crystal & symmetry & case & theory & remark & result \\
\hline
monoclinic hafnium molybdenum germanide (Hf$_{2}$Mo$_{3}$Ge$_{4}$) & P2$_{1}$/c & (100) slab, d$_{slab}$ = 12.8 Å & PBEsol & - & electronic density of states near the Fermi level (within about 0.2 eV) 0.688 states/eV per atom \\
cubic intermetallic YAgCuIn(110) & F$\bar{4}$3m & d$_{slab}$ = 9.5 Å & LDA & - & electronic density of states near the Fermi level (within about 0.2 eV) 0.605 states/eV per atom \\
cubic intermetallic ZrPtZn$_{2}$(110) & F$\bar{4}$3m & d$_{slab}$ = 4.5 Å & r2SCAN+SOC & - & electronic density of states near the Fermi level (within about 0.2 eV) 0.761 states/eV per atom \\
monoclinic calcium palladium antimonide (Ca$_{2}$Pd$_{3}$Sb$_{2}$) & C2/m & (100) slab, d$_{slab}$ = 14.9 Å & HISS & - & electronic density of states near the Fermi level (within about 0.2 eV) 0.341 states/eV per atom \\
RhBaTeO$_{6}$ & - & (11-20) film, approximately 8 Å thick, indexed in the unit cell of the ordered structure & HSE06 & - & electronic density of states near the Fermi level (within about 0.2 eV) 0.202 states/eV per atom; spin polarization near E$_{F}$ -100 %; maximum local spin moment 0.614 Bohr magnetons \\
cubic intermetallic MnFeAl$_{2}$(110) & Fm$\bar{3}$m & d$_{slab}$ = 4.1 Å & rev-vdW-DF2+SOC & - & electronic density of states near the Fermi level (within about 0.2 eV) 0.648 states/eV per atom; maximum local spin moment 2.744 Bohr magnetons; largest single-atom μ$_{orb}$ (magnitude) 0.053 Bohr magnetons \\
BaMg5Pt2 & Immm & - & LDA & - & electronic density of states near the Fermi level (within about 0.2 eV) 0.538 states/eV per atom \\
Ba2MgAu & P4/mmm & - & PBEsol & - & electronic density of states near the Fermi level (within about 0.2 eV) 1.068 states/eV per atom; modulus of rigidity (Hill average) 12.46 GPa; E$_{VRH}$ 32.10 GPa; single-crystal elastic constant C11 42.46 GPa; single-crystal elastic constant C12 18.28 GPa; single-crystal elastic constant C13 19.37 GPa \\
SrCa2Al & P4mm & (110) surface, 8.2 Å film & AM05 & - & electronic density of states near the Fermi level (within about 0.2 eV) 0.932 states/eV per atom \\
tetragonal intermetallic BaGa(100) & I4/mmm & d$_{slab}$ = 11.0 Å & PBEsol & doubtful & electronic density of states near the Fermi level (within about 0.2 eV) 1.007 states/eV per atom \\
Ru5Rh & P-6m2 & (11-20) surface, 5.4 Å film & r²SCAN & - & electronic density of states near the Fermi level (within about 0.2 eV) 1.380 states/eV per atom \\
tetragonal scandium arsenide (Sc$_{2}$As) & P4/nmm & - & HSE06 & - & electronic density of states near the Fermi level (within about 0.2 eV) 0.589 states/eV per atom \\
Zr2Al3 & - & (110) film, about 9 Å thick ({210} on the underlying cubic axes) & LDA & - & electronic density of states near the Fermi level (within about 0.2 eV) 0.798 states/eV per atom \\
FeCoPt & P-6m2 & - & SCAN+rVV10 & - & electronic density of states near the Fermi level (within about 0.2 eV) 0.479 states/eV per atom; average band velocity magnitude at E$_{F}$ 4.723 10⁵ m/s; spin polarization near E$_{F}$ -46.23 %; maximum local spin moment 3.032 Bohr magnetons \\
tetragonal Ga$_{2}$SbS$_{4}$(100) & I4/m & d$_{slab}$ = 10.8 Å & PBEsol & - & electronic density of states near the Fermi level (within about 0.2 eV) 0.603 states/eV per atom \\
monoclinic zirconium tantalum selenide (Zr$_{3}$TaSe$_{8}$) & C2/m & sheet, layer count 1 & optB88-vdW & - & electronic density of states near the Fermi level (within about 0.2 eV) 0.323 states/eV per atom \\
tetragonal palladium aluminum germanide (Pd$_{7}$AlGe$_{2}$) & I4/mmm & (100) slab, d$_{slab}$ = 8.0 Å & PBEsol & - & electronic density of states near the Fermi level (within about 0.2 eV) 0.378 states/eV per atom \\
Mn2CoNi & I-4m2 & - & r²SCAN & doubtful: it relaxed to a cell whose proportions differ from the given one's by over 8% & electronic density of states near the Fermi level (within about 0.2 eV) 0.795 states/eV per atom; average band velocity magnitude at E$_{F}$ 3.346 10⁵ m/s; spin polarization near E$_{F}$ -52.04 %; maximum local spin moment 3.670 Bohr magnetons \\
YbFe2Ge2 & I4/mmm & (100) surface, 5.8 Å film & HISS & - & electronic density of states near the Fermi level (within about 0.2 eV) 0.266 states/eV per atom; spin polarization near E$_{F}$ -1.89 % \\
Pt2AuZn7 & P3m1 & - & r2SCAN+D3(BJ)-ATM+SOC & - & electronic density of states near the Fermi level (within about 0.2 eV) 0.283 states/eV per atom \\
tetragonal intermetallic SrAg$_{3}$Ga(100) & I4mm & d$_{slab}$ = 9.4 Å & PBEsol & doubtful & electronic density of states near the Fermi level (within about 0.2 eV) 0.441 states/eV per atom \\
VPt3 & Pm-3m & (311) surface, 3.5 Å film & r²SCAN & - & electronic density of states near the Fermi level (within about 0.2 eV) 0.953 states/eV per atom; spin polarization near E$_{F}$ 45.56 %; maximum local spin moment 2.070 Bohr magnetons \\
orthorhombic palladium sulfide (Pd$_{3}$S) & Cmcm & (100) slab, d$_{slab}$ = 11.0 Å & r2SCAN+SOC & - & electronic density of states near the Fermi level (within about 0.2 eV) 0.525 states/eV per atom \\
rhombohedral intermetallic RuCoNi$_{2}$(10$\bar{1}$0) & R$\bar{3}$m & d$_{slab}$ = 6.6 Å & r²SCAN & - & electronic density of states near the Fermi level (within about 0.2 eV) 1.266 states/eV per atom; spin polarization near E$_{F}$ -44.47 %; maximum local spin moment 2.075 Bohr magnetons \\